Computed values

When tetragonal MgCs₂H₄ (space group I4/mmm) is calculated with r²SCAN, the lowest optical phonon frequency at Γ (imaginary shown as negative) is 61.43 cm-1. When tetragonal GaCuBe₂Te₄ (space group I4̄2m) is calculated with r²SCAN, the computed minimum direct energy gap is 1.749 eV. When cubic BiK₃Te₄ (space group I4̄3m) is calculated with PET-OMat-S (machine-learned potential), the bulk modulus B_0 is 12 GPa. When tetragonal Al₂IrCu₃Ta₂ (space group P4mm) is calculated with PBEsol (remark: without LO-TO splitting), the highest-frequency Γ mode without LO–TO splitting is 334 cm-1. We ran MACE-MPA-0 (machine-learned potential) on YScGe2O7 (space group C2) (-2.4% biaxial strain in the (001) plane, other dimensions held) (remark: without LO-TO splitting) and found that its highest-frequency Γ mode without LO–TO splitting is 864 cm-1. When tetragonal PtCu₂Nb (space group P4/mmm) is calculated with TM, the heat of formation is 0.02 eV atom⁻¹. We ran PET-OMAD-S (machine-learned potential) on RbTaF3 (space group Pm-3m) and found that its lowest optical phonon frequency at Γ (imaginary shown as negative) is 68.08 cm-1. When hexagonal CdZr₂ (space group P6₃/mmc) is calculated with MACE-MPA-0 (machine-learned potential), the atomic volume is 22.2 Å³ per atom. We ran MEAM (force field) on hexagonal Pd₅Co (space group P6̄2m) (+0.75% biaxial strain in the (10-10) plane) and found that its strain-induced change in total energy is 1.678 meV atom⁻¹ and its direction-averaged in-plane stress σ_ip (positive for tension) is 2.541 GPa. We ran PBEsol on tetragonal Sr₃BaS₄ (space group P4/mmm) and found that its bulk modulus B_0 is 51 GPa. When InNiSb (space group F-43m) is calculated with HSE06 (remark: doubtful: it includes the strain energy of another functional's geometry), the heat of formation is -0.25 eV atom⁻¹. When orthorhombic PtAuRuTi (space group Pmmm) is calculated with HSE06, the DOS near E_F (about ±0.2 eV) is 0.521 states/eV per atom and the ⟨v_F⟩ is 4.095 10⁵ m/s. We ran PET-OMAD-S (machine-learned potential) on rock-salt MgSe (space group Fm-3m) (+3.6% shear strain between [110] and [001]) (remark: without LO-TO splitting) and found that its highest-frequency Γ mode without LO–TO splitting is 189 cm-1. When tetragonal IrGdSi₃ (space group I4mm) is calculated with PET-OMat-S (machine-learned potential), the lowest optical phonon frequency at Γ (imaginary shown as negative) is 96.35 cm-1. When MgPbSSe (space group C2/m) is calculated with PBEsol, the m_e* is 0.28 m_e. We ran r²SCAN on trigonal AlB₂N₃ (space group P3m1) and found that its atomic volume is 7.4 Å³ per atom.